Within DFT (r2SCAN), SnTiBa2O6 (space group Pmm2, No. 25) is found to have a formation energy of -2.98 eV per atom.

Within DFT (PBEsol), Sn2ZrN4 (space group R3m, No. 160) (remark: doubtful) is found to have a formation energy of -0.42 eV per atom.

Within MACE-MPA-0 (machine-learned potential), GaMgNaO3 (space group C2/c, No. 15) is found to have a formation energy of -2.03 eV per atom.

TaSi3C4 (space group P3m1, No. 156) was studied in DFT (r2SCAN), where its formation energy equals -0.22 eV per atom.

TiRuNiAl (space group P4mm) was studied in DFT (PBEsol), where its formation energy equals -0.67 eV per atom.

TaHfO4 (space group P-4m2, No. 115) was studied in DFT (PBEsol), where its formation energy equals -3.02 eV per atom.

Within PBE+D3(BJ), SnWS2Se2 (space group P3m1) is found to have a formation energy of -0.35 eV per atom.

Ni9PtFeMn (space group P4mm, No. 99) was studied in DFT (PBE) (remark: doubtful: it includes the strain energy of another functional's geometry), where its formation energy equals -0.07 eV per atom.

ordered Hf0.5Zr0.5N (space group P4/mmm, No. 123) was studied in DFT (PBE), where its formation energy equals -1.76 eV per atom.

Ti4S2Se3Te3 (space group P3m1) was studied in DFT (PBE) (remark: doubtful: it includes the strain energy of another functional's geometry), where its formation energy equals -0.88 eV per atom.

CdHg2Te3 (space group Imm2, No. 44) was studied in PET-OMat-S (machine-learned potential), where its formation energy equals -0.26 eV per atom.

Within DFT (PBEsol), Pb2ZrSnO6 (space group P4mm) is found to have a formation energy of -2.03 eV per atom.

SnTi2Pb3O9 (space group P4/mmm, No. 123) was studied in DFT (PBEsol), where its formation energy equals -2.08 eV per atom.

Within DFT (PBEsol), hexagonal Mn5Si3 (space group P63/mcm) (remark: doubtful: it includes the strain energy of another functional's geometry) is found to have a formation energy of -0.38 eV per atom. When it is measured, the formation enthalpy is -200.9 kJ/mol (298 K).

Within DFT (PBE), SnVSSe3 (space group Pm, No. 6) (remark: doubtful: it includes the strain energy of another functional's geometry) is found to have a formation energy of -0.52 eV per atom.

Within MACE-MPA-0 (machine-learned potential), HgCd5S6 (space group P-3m1, No. 164) is found to have a formation energy of -0.42 eV per atom.

Within PET-OMat-S (machine-learned potential), FeAgLiTe2 (space group C2/m, No. 12) (remark: not the ground state) is found to have a formation energy of 0.02 eV per atom.

WSiC2 (space group P3m1, No. 156) was studied in DFT (PBE) (remark: doubtful: it includes the strain energy of another functional's geometry), where its formation energy equals 0.15 eV per atom.

Within SevenNet-l3i5 (machine-learned potential), Mg4Hg3O7 (space group R-3m) is found to have a formation energy of -1.53 eV per atom.

Ti2HfSiO8 (space group Pmmm, No. 47) was studied in SevenNet-l3i5 (machine-learned potential), where its formation energy equals -2.92 eV per atom.

Within SevenNet-0 (machine-learned potential), SnCs2F6 (space group P-3m1, No. 164) is found to have a formation energy of -2.75 eV per atom.

Within DFT (LDA), ceria (CeO2) (space group Fm-3m, No. 225) is found to have a formation energy of -3.84 eV per atom. As measured, it has a formation enthalpy of -1089 kJ/mol (fluorite, 298 K).

Within DFT (LDA), Li6CSe (space group P-6m2) (remark: doubtful: it includes the strain energy of another functional's geometry) is found to have a formation energy of -0.28 eV per atom.

C5Si7 (space group P3m1) was studied in MACE-MPA-0 (machine-learned potential), where its formation energy equals 0.09 eV per atom.